DFT results

[PET-OMAD-S (machine-learned potential)] LiAlS2 [I-42d]: cell volume per atom = 20 Å³/atom
[SevenNet-0 (machine-learned potential)] rhombohedral Pd2Ir3Ni2 [R3m]: cell volume per atom = 14 Å³/atom
[MACE-MPA-0 (machine-learned potential)] orthorhombic TiVNiSi3 [Amm2]: cell volume per atom = 13 Å³/atom
[DFT-PBEsol] monoclinic Y4PSe2S [P2/m]: cell volume per atom = 22 Å³/atom